Computed values

1. filled skutterudite LaOs$_4$P$_{12}$: r²SCAN bare intraband plasma frequency ħω_p 1.69 eV, position of the lowest plasmon resonance 18.36 eV, opaque-surface solar absorptance α$_{sol}$ 61 %, fraction of daylight transmitted by a 10-nm-thick film 30 %, mean interband ε″ (800–2500 nm) 6.7